Calculated properties

r²SCAN gives substitutional Ru on the Fe site (site 1 of 5) in Mn-Fe-Co compound Mn2Fe9Co in P-6m2, No. 187 (x_Ru = 3.7%) (remark: not the ground state) a length of lattice vector a of 2.559 Å, a unit-cell edge length c of 26.13 Å, a ⟨d⟩ from the doped site to its 12 NNs of 2.614 Å and a relative change in mean atomic volume of -1.250 %.
GGA-PBEsol predicts that substitutional Ca on the Sr site (next to 12 Rh and 6 Zn) in Sr-Rh-Zn compound Sr2Rh5Zn5 in Pmmm, No. 47 (sublattice concentration 1/4) has a ΔE_sub of -0.07 eV.
LDA gives a neutral Sr vacancy in strontium monofluorophosphate (SrPO3F) in P21/c, No. 14 (cell size N_atoms = 24) a cell spin magnetic moment of 0.000 Bohr magnetons and a maximum spin magnetic moment on a single atom of 0.001 Bohr magnetons.
r²SCAN predicts that a neutral Pd antisite on the Zn site (4-fold site) in Sr-Pd-Zn compound Sr2Pd2Zn3 in C2/m, No. 12 (supercell size: 28 atoms, reference: pure elements) has a formation enthalpy of -0.07 eV.
r²SCAN gives the (11-20) surface plane of Ti-Co-Al compound TiCoAl2 in R-3m, No. 166 (film 8.3 angstroms in thickness) a ⟨dNN⟩ of 2.505 Å, a vertical distance between the film's topmost and bottommost nuclei of 7.180 Å and a minimum nearest-neighbour distance of 2.263 Å.
optB88-vdW gives a neutral W vacancy (site 2 of 4) in V-W compound VW7 in P4/mmm, No. 123 (V-rich environment, 32 atoms per supercell) (remark: doubtful: it includes the strain energy of another functional's geometry) a formation enthalpy of 3.70 eV.
GGA-PBEsol predicts that a neutral W vacancy (site 1 of 3) in Ta-W-Mo compound TaW5Mo2 in Pbam, No. 55 (supercell size: 32 atoms, reference: pure elements) (remark: doubtful) has a formation enthalpy of 4.07 eV.
r²SCAN predicts that substitutional La on the Y site in Y-Pd-Ga compound Y2PdGa in Fm-3m, No. 225 (sublattice concentration 1/16) has a ΔE_sub of 0.39 eV.
r2SCAN+SOC gives the (110) surface of CuPtSb in F-43m (10.7 Å film) a calculated band gap Eg of 0.00 eV.
LDA gives a nanosheet of MgSnSi2O6 in R3, No. 146 (1-layer slab) (remark: doubtful: it includes the strain energy of another functional's geometry) a formation energy from the elements of -2.64 eV per atom.
CAM-B3LYP gives Rb3K3Cd6As4P2 in C2/m (remark: doubtful: it includes the strain energy of another functional's geometry) a mixing energy relative to RbKCd2P2 and RbKCd2As2 in the P-3m1 structure of 0.767 meV atom⁻¹.
r2SCAN+SOC gives a neutral Au vacancy in AuNiSb (gold nickel antimonide) in F-43m, No. 216 (cell size N_atoms = 24) a near-Fermi-level density of states (DOS, window half-width ≈ 0.4 eV) of 0.568 states/eV per atom.
r²SCAN gives substitutional Yb on the Ca site in SrCaO4 (strontium calcium oxide) in C2, No. 5 (sublattice concentration 1/9) a length of lattice vector a of 6.986 Å, a cell length b of 3.736 Å, a unit-cell edge length c of 7.235 Å, a ⟨d⟩ from the doped site to its 8 NNs of 2.392 Å and a relative change in mean atomic volume of 0.085 %.
vdW-DF gives a neutral Ir vacancy (11-fold site) in Zr2Ir3In2 in R-3m (28-atom cell, from the pure elements) (remark: doubtful: it includes the strain energy of another functional's geometry) a formation enthalpy of 1.83 eV.
HSE06 predicts that Sn substituting for In in CsCl-type RhIn in Pm-3m (1 in 16) has a near-Fermi-level density of states (DOS, window half-width ≈ 0.4 eV) of 0.446 states/eV per atom.
optB88-vdW gives a (10-10) surface slab of La-Pd-Al compound La2PdAl6 (around 10 Å in thickness, indices relative to the ordered structure's axes, outermost Al exchanged for Ga) a WF of 2.82 eV.
r²SCAN predicts that the (10-10) surface of Zr6RuIn in R-3 (9.3 Å film) has a ⟨dNN⟩ of 2.748 Å, a vertical distance between the film's topmost and bottommost nuclei of 8.089 Å and a minimum nearest-neighbour distance of 2.590 Å.
HISS gives the (110) surface of Al2SiTe in I-42d (6.3 Å film) a calculated band gap Eg of 0.65 eV.
GGA-PBEsol gives the (001) surface plane of Mg-Ga-Al compound Mg6Ga5Al in Immm, No. 71 (film 12.8 angstroms in thickness) a WF of 3.84 eV.
MACE-MPA-0 (machine-learned potential) gives AlZrTaO6 (aluminum zirconium tantalum oxide) in P42nm, No. 102 an average volume per atom of 11.5 Å^3/atom.
HSE06 predicts that substitutional Ni on the Ta site in tantalum disilicide (TaSi2) in P3212, No. 153 (sublattice concentration 1/9) has a near-Fermi-level density of states (DOS, window half-width ≈ 0.4 eV) of 0.245 states/eV per atom.
optB86b-vdW predicts that a neutral Ti vacancy (13-fold site) in Ti-Fe-Zn compound Ti4FeZn in P4/mmm, No. 123 (supercell size: 24 atoms, reference: pure elements) (remark: doubtful: it includes the strain energy of another functional's geometry) has a formation enthalpy of 3.52 eV.
optB88-vdW gives the (110) surface plane of Nb-V-Mo compound NbVMo3 in Cmcm, No. 63 (film 8.5 angstroms in thickness) (remark: doubtful: it includes the strain energy of another functional's geometry) a surface formation energy of 3.02 J/m2.
HSE12s gives the (10-10) surface plane of Ti-Pt-Cu compound Ti2Pt3Cu3 in R32, No. 155 (film 10.1 angstroms in thickness) a calculated band gap Eg of 0.00 eV.